DFT results

| Formula | Symmetry | Case | Theory | Remark | Average electron effective mass [m_e] | experiment |
|---|---|---|---|---|---|---|
| monoclinic benzene (C6H6) | - | at a pressure of 2 GPa | HSE06+D3 | - | 1.13 | - |
| Pb2Zn2S3Te | Amm2 | - | HSE06 | - | 0.45 | - |
| H4MnAs3NS6 | R3 | - | r2SCAN+rVV10 | - | 0.82 | - |
| C5FeO5 | C2/c | -1.2% biaxial strain in the (100) plane | rVV10 | - | 4.50 | - |
| wurtzite GaAs | P63mc | -3% biaxial strain in the (11-20) plane | MS2 | - | 0.14 | unstrained GaAs (F-43m): electron mass 0.068 m_e (Γ valley) |
| RuO4 | C2/c | - | SCAN | - | 2.49 | - |
| wurtzite GaP | - | +1.12% shear deformation between [1-100] and [11-20] | SCAN | doubtful | 0.19 | GaP (F-43m): electron mass 0.25 m_e (n-type, cyclotron mass, B along [100], pulsed-field cyclotron resonance) |
| Zn2In2S2Se3 | P-3m1 | - | SCAN+rVV10 | - | 0.13 | - |
| Zr3TiO8 | P-43m | (001) in-plane biaxial strain of -2.4% | r²SCAN | - | 2.27 | - |
| Cu2AlBO4 | I-4 | - | r²SCAN | - | 0.42 | - |
| K2NiF4-type Sr2SnO4 | I4/mmm | - | GGA-PBEsol | - | 0.35 | - |
| rhombohedral S | R-3 | +2.25% biaxial strain in the (0001) plane, other dimensions held | HSE06+D3 | - | 1.34 | - |
| BaPtO3 | P63/mmc | - | GGA-PBEsol | - | 0.88 | - |
| C3H5NSe2 | P-1 | - | OFR2 | doubtful | 3.23 | - |
| BN | Fmm2 | +4.5% shear deformation between [100] and [010] | rev-vdW-DF2 | - | 0.47 | - |
| GaS | R-3m | uniaxial strain ε = -1.2% along [11-20] | r²SCAN | - | 0.53 | - |
| CaGe2S3 | I4/mmm | - | LDA | - | 0.12 | - |
| CsSbF4 | C2 | on the lattice of CsAsF4 | r²SCAN | - | 1.21 | - |
| C13H12N2O2 | P-1 | (001) in-plane biaxial strain of +1.6% | LDA | - | 7.78 | - |
| Ba2Sc2O5 | P4/mmm | at a pressure of 6 GPa | MS2 | - | 0.70 | - |
| N | Immm | at a pressure of 3 GPa | HSE06+D3 | doubtful: two programs disagree under rev-vdW-DF2 | 1.46 | - |
| BeZn4Se5 | I-4 | in the unit cell of BeCd4Se5 | GLLB-SC | - | 0.12 | - |
| CsRbO8BrCl | R3m | - | GGA-PBEsol | - | 1.14 | - |
| AgBC4N4 | P-43m | - | GGA-PBEsol | - | 2.76 | - |